Within r2SCAN+rVV10//rev-vdW-DF2, AlH(EtCp) adsorbed on Al/Ir-terminated IrAl(110) (remark: the same calculation in rev-vdW-DF2 missed its lab check) is found to have a formation energy relative to Al(s), CH$_{4}$(g) and H$_{2}$(g) of 4.66 eV.

An O atom (bonded to 2 In and 1 Ga; 2.70 Å from the defect) at an O vacancy (charge 0; the missing O was bonded to 2 In and 2 Ga; nearest metals Ga at 1.8 Å, In at 1.9 Å, Ga at 2.2 Å, In at 2.7 Å and Ga at 3.3 Å) in non-crystalline In-Ga oxide of metal composition In:Ga = 3:1 was studied in HSE06 on r2SCAN geometries (remark: such values missed their lab check; a learned potential made the glass; it may ionize in a larger cell), where its oxygen-17 quadrupolar coupling C_Q equals 4.34 MHz.